Simulation summary

1. ordered Y2S1.5Te1.5 (R3m, No. 160): LDA (remark: doubtful: it includes the strain energy of another functional's geometry) E_f -1.80 eV atom⁻¹
2. TaRuN2 (P3m1): PBE E_f -0.26 eV atom⁻¹
3. RuMnAl2 (P4/mmm): SevenNet-0 (machine-learned potential) E_f -0.52 eV atom⁻¹
4. Tl2BiSbS4 (C2/m, No. 12): PBEsol E_f -0.38 eV atom⁻¹
5. indium copper sulfide (InCu3S3) (R-3, No. 148): LDA (remark: doubtful: it includes the strain energy of another functional's geometry) E_f -0.37 eV atom⁻¹
6. PtCoNi2Ge2Si2 (Pm, No. 6): PBEsol E_f -0.49 eV atom⁻¹
7. ordered Sn0.5Si0.5O2 (P2, No. 3): MACE-MPA-0+D3(BJ) (machine-learned potential) E_f -2.27 eV atom⁻¹
8. VWN (Cm): SCAN (remark: doubtful: it includes the strain energy of another functional's geometry) E_f -0.58 eV atom⁻¹
9. ordered Cd0.5Hg0.5Se0.5Te0.5 (P3m1, No. 156): revPBE+D3(BJ) E_f -0.22 eV atom⁻¹
10. indium gallium phosphide (In6GaP7) (R3m, No. 160): PBEsol E_f -0.22 eV atom⁻¹
11. ScCo3B2 (P6/mmm): LDA (remark: doubtful: it includes the strain energy of another functional's geometry) E_f -0.63 eV atom⁻¹
12. strontium copper phosphide (SrCuP) (P63/mmc, No. 194): r2SCAN (remark: doubtful: it includes the strain energy of another functional's geometry) E_f -0.95 eV atom⁻¹